| crystal | space group | case | method | cell volume per atom [Å3/atom] |
|---|---|---|---|---|
| CaAg2Ga4 | I4/mmm, No. 139 | - | r²SCAN | 19.1 |
| Cd2SSe | I4_1/amd, No. 141 | -0.75% isotropic strain within the (001) plane | PBEsol | 20.8 |
| Fe2SnGe | Fm-3m, No. 225 | - | PBEsol | 13.2 |
| Ta4W | R-3m, No. 166 | - | HSE06 | 17.6 |
| Sr2Au | Pnnm, No. 58 | +1.2% isotropic strain within the (010) plane | HSE06 | 43.2 |
| RbCuSe | P63/mmc | - | OFR2 | 25.4 |
| Mg2Cd3ZnS6 | P-4m2, No. 115 | - | vdW-DF3-opt1 | 23.1 |
| CdBe2S3 | I-4m2, No. 119 | - | LDA | 16.7 |